Simulation summary

[DFT-PBEsol] Rb₄PbP₂ [R3̄m, rhombohedral]: heat of formation = -0.07 eV/atom
[DFT (r2SCAN)] Zr4RuCu [Cmmm], +1% biaxial strain in the (100) plane: lowest zone-center optical phonon frequency (negative if imaginary) = 93.63 cm^-1
[DFT (LDA)] SbAlO3 [Pm-3m]: heat of formation = -2.13 eV/atom
[DFT (r2SCAN)] ZnGaAsO [Pca21]: mass per unit volume = 5.671 g/cm³, nearest-neighbor distance averaged over all atoms = 2.084 angstrom, a-axis length = 6.186 angstrom, lattice constant b = 7.163 angstrom, unit-cell edge length c = 5.974 angstrom, mean distance between the arsenic site and the 4 closest atoms = 2.409 angstrom